Calculated properties

Bi2CoO3(SO4) (space group Pbcm) by r²SCAN+U+rVV10 → sizes of spin moments (with spin-orbit coupling, Co) 2.57 μB